First-principles data

According to r2SCAN meta-GGA, Zr$_{3}$Ti$_{2}$NbSn$_{2}$Pb [Amm2, #38] has an energy of formation of -0.37 eV/atom.
According to MS0, SrY$_{3}$Pd$_{4}$ [Cm, #8] (remark: doubtful: it includes the strain energy of another functional's geometry) has an energy of formation of -0.81 eV/atom.
At the r2SCAN meta-GGA level, ordered PbSe$_{0.375}$S$_{0.375}$Te$_{0.25}$ [F222, #22] shows an energy of formation of -0.60 eV/atom.
According to PET-OMAD-S (machine-learned potential), K2SCl6 [C2/m] has an energy of formation of -1.07 eV/atom.
According to MACE-MPA-0 (machine-learned potential), MoIr$_{3}$Al$_{2}$ [P4/mmm, #123] has an energy of formation of -0.71 eV/atom.
At the MACE-MPA-0 (machine-learned potential) level, a sheet of CrMnSe$_{4}$ [P2/m, #10] (layer count 1) (remark: doubtful: it includes the strain energy of another functional's geometry) shows an energy of formation of -0.49 eV/atom.
According to MS0, ordered CaMgSi$_{0.5}$Ge$_{0.5}$ [Imma, #74] (remark: doubtful: it includes the strain energy of another functional's geometry) has an energy of formation of -0.47 eV/atom.
At the AM05 level, BaAu$_{11}$Zn [C2/m, #12] (remark: doubtful: it includes the strain energy of another functional's geometry) shows an energy of formation of -0.21 eV/atom.
At the AM05 level, MoPdSe$_{4}$ [P2$_{1}$/c, #14] (remark: doubtful: it includes the strain energy of another functional's geometry) shows an energy of formation of -0.29 eV/atom.
At the r2SCAN meta-GGA level, In$_{4}$Al$_{2}$P$_{2}$SbAs$_{3}$ [Pm, #6] shows an energy of formation of -0.39 eV/atom.
According to DFT-LDA, Pd$_{3}$NiS$_{8}$ [R$\bar{3}$m, #166] (remark: doubtful: it includes the strain energy of another functional's geometry) has an energy of formation of -0.41 eV/atom.
At the PET-OMAD-S (machine-learned potential) level, SnPb2P2Se6 [P3] shows an energy of formation of -0.26 eV/atom.
According to PET-MAD-S 1.6+D3(BJ) (machine-learned potential), ordered W$_{0.4}$Mo$_{0.6}$S$_{0.4}$Se$_{1.6}$ [Cm, #8] has an energy of formation of -0.77 eV/atom.
According to HSE06 hybrid DFT, Al$_{2}$SbBi [I$\bar{4}$2d, #122] has an energy of formation of -0.16 eV/atom.
At the vdW-DF3-opt1 level, V3C2 [Cmcm] (remark: doubtful: it includes the strain energy of another functional's geometry) shows an energy of formation of -0.61 eV/atom.
At the GGA-PBEsol level, HfRhSi [Pnma] shows an energy of formation of -1.12 eV/atom.